r²SCAN predicts that H at the Σ11 (332)[1-10] symmetric tilt grain boundary in fcc Cu (one solute atom per 1.20 nm²) (remark: only its sign was checked against measurements) has a Rice-Wang change in the work of separation per solute atom (negative if embrittling) (solute left where the cleavage finds it) of -0.55 eV and a change in the work of separation per area (solute left where the cleavage finds it) of -0.07 J/m².

r²SCAN predicts that Mn at the coincidence interface of Ru(0001) with bcc Ta(110) (one solute atom per 0.76 nm², matched at 6:5 surface cells, rotated by 19.5°, Ta strained by 0.2% and -1.8%) (remark: this method missed its lab check; an idealized interface, with no sites tried inside the Ta; the conductor would break within itself first) has a Rice-Wang change in the work of separation per solute atom (negative if embrittling) (solute on the Ta fracture surface) of 0.19 eV and a change in the work of separation per area (solute on the Ta fracture surface) of 0.04 J/m².

GGA-PBEsol predicts that B in fcc Au at the Σ = 11 symmetric tilt boundary, GB plane (113), rotation axis [1-10] (0.71 nm² per solute atom) (remark: only its sign in r2SCAN was checked against measurements) has a Rice-Wang change in the work of separation per solute atom (negative if embrittling) (solute left where the cleavage finds it) of -0.16 eV.

r²SCAN predicts that interfacial Mg at coincident Ru(0001)/TaN(0001) (WC type, N-terminated) (area per solute 1.01 nm², supercell with 16:13 surface cells, rotation angle 13.9°, in-plane strains in TaN of 2.2% and 2.2%) (remark: this method missed its lab check; an idealized interface, with no sites tried inside the TaN; the fracture surfaces are metastable) has a Rice-Wang change in the work of separation per solute atom (negative if embrittling) (solute on the TaN fracture surface) of -0.79 eV and a change in the work of separation per area (solute on the TaN fracture surface) of -0.12 J/m².

RPBE gives Y at the coincidence interface of Cu(111) with bcc Ta(110) (one solute atom per 0.78 nm², with Ta strained 3.1% and -2.7% to fit a 14:10 surface-cell match at 10.2° rotation) (remark: the same calculation in r2SCAN missed its lab check; an idealized interface, with no sites tried inside the Ta; the conductor would break within itself first) a Rice-Wang change in the work of separation per solute atom (negative if embrittling) (solute on the Cu fracture surface) of -0.48 eV.

r²SCAN gives Ta substituting for Si at the coincidence interface of Si-terminated CoSi2(111) with Ta-terminated WC-type TaN(0001) (one solute atom per 0.86 nm², matched at 7:12 surface cells, rotated by 10.9°, TaN strained by -2.2% and -2.2%) (remark: this method missed its lab check; an idealized interface, with no sites tried inside the TaN; the conductor would break within itself first) a Rice-Wang change in the work of separation per solute atom (negative if embrittling) (solute on the CoSi2 fracture surface) of 0.16 eV and a change in the work of separation per area (solute on the CoSi2 fracture surface) of 0.03 J/m².

r²SCAN predicts that Cu substituting for Ti at the Σ13 (510)[001] symmetric tilt grain boundary in rock-salt TiN (0.91 nm² per solute atom) (remark: not checked against measurements) has a Rice-Wang change in the work of separation per solute atom (negative if embrittling) (solute left where the cleavage finds it) of 0.33 eV, a change in the work of separation per area (solute left where the cleavage finds it) of 0.06 J/m² and a free-surface segregation energy from a substitutional site in bulk TiN (negative if bound) (solute left where the cleavage finds it) of -0.45 eV.

r²SCAN predicts that Ni_Si at the coincidence-site interface between C54 TiSi2(001) and 3C-SiC(111) terminated by Si (0.59 nm² per solute atom, 3:7 coincidence of surface unit cells, 10.7° in-plane rotation, strain in SiC of 1.6% and 1%, a-axis shortest and c-axis longest) (remark: this method missed its lab check; an idealized interface, with no sites tried inside the SiC; includes a transfer of charge that parted faces wouldn't have) has a Rice-Wang change in the work of separation per solute atom (negative if embrittling) (solute on the SiC fracture surface) of 2.07 eV and a change in the work of separation per area (solute on the SiC fracture surface) of 0.56 J/m².